Within r2SCAN+rVV10, a neutral vacancy on the O sublattice (V<sub>O</sub>) (site 1 of 6) in BaLaMnNbO<sub>6</sub> [P1] (30-atom simulation cell) (remark: not the ground state) is found to have a calculated largest gap near E<sub>F</sub> of 0.402 eV and a calculated energy of the lowest unoccupied state relative to the highest occupied state of 0.402 eV.

Within r²SCAN, Al<sub>5</sub>CuTi [R3m] is found to have a density of states N(E) averaged over approximately E<sub>F</sub> ± 0.4 eV of 0.547 states/eV per atom.

PtRu<sub>6</sub> (100) [C2/m] (d<sub>slab</sub> = 13.3 Å) was studied in GGA-PBEsol, where its E<sub>surf</sub> equals 3.05 J m⁻².

layered perovskite O<sub>4</sub>RuSr<sub>2</sub> was studied in PBEsol+DMFT, where its highest long-lived on-site d-electron moment in the paramagnetic (PM) phase equals 0.836 μ_B and its max. instantaneous d moment equals 1.729 μ_B.

O substituting for F (next to 1 Co and 2 Mg) in MgCoF4 [Cmmm] (under +1% of biaxial strain in the (001) plane ({001} on the underlying tetragonal axes), 6.25% O) was studied in HLE16, where its total spin moment m<sub>s</sub> of the cell equals 13 μ_B and its maximum site-projected spin moment equals 2.832 μ_B.

CdNbO<sub>6</sub>Ta [Cm] was studied in GGA-PBEsol, where its formation energy equals -2.48 eV per atom.

A neutral O interstitial in Ti4Cu3O12 [Im-3] (38-atom cell, from the pure elements) was studied in MACE-MPA-0 (machine-learned potential), where its energy of formation equals 1.53 eV.

A Ta substitutional on Zr (Ta<sub>Zr</sub>) in 1T-Te<sub>2</sub>Zr [P-3m1] (1 in every 9 substituted) was studied in LDA, where its density of states N(E) averaged over approximately E<sub>F</sub> ± 0.4 eV equals 0.395 states/eV per atom.

Within SevenNet-l3i5 (machine-learned potential), AsIn<sub>6</sub>P<sub>5</sub> (100) [C2] (d<sub>slab</sub> = 12.5 Å) is found to have an E<sub>surf</sub> of 0.58 J m⁻².

Within r²SCAN, antiperovskite AlCSm<sub>3</sub> is found to have a density of states N(E) averaged over approximately E<sub>F</sub> ± 0.4 eV of 1.966 states/eV per atom, a near-E<sub>F</sub> spin polarization of 50.64 % and a maximum site-projected spin moment of 5.311 μ_B.

The (001) surface of V3Ru [Cmcm] (6.3 Å film) was studied in r²SCAN, where its average distance from each atom to its closest neighbor equals 2.520 angstrom, its extent of the slab's atomic coordinates along the surface normal equals 4.150 angstrom and its shortest interatomic contact equals 2.506 angstrom.

Within LDA, a neutral vacancy on the Ga sublattice (V<sub>Ga</sub>) in F<sub>6</sub>GaTl [R-3] (32-atom simulation cell) is found to have a total spin moment m<sub>s</sub> of the cell of 3 μ_B and a maximum site-projected spin moment of 0.506 μ_B.

Ba<sub>7</sub>CaSr<sub>4</sub> [P-3m1] was studied in B3LYP (remark: doubtful), where its calculated largest gap near E<sub>F</sub> equals 0.318 eV and its calculated energy of the lowest unoccupied state relative to the highest occupied state equals 0.318 eV.

Within SevenNet-0 (machine-learned potential), HfN<sub>8</sub>Sc<sub>3</sub>Ti<sub>4</sub> [C2/m] is found to have a bulk modulus of 247 GPa.

Within HSE, the (10-10) surface of FePt5 [P-62m] (8.2 Å film) (remark: doubtful: it includes the strain energy of another functional's geometry) is found to have an E<sub>surf</sub> of 2.09 J m⁻².

Within SCAN, As<sub>6</sub>B<sub>4</sub>GaIn [Cm] is found to have a calculated VBM–CBM gap of 0.52 eV.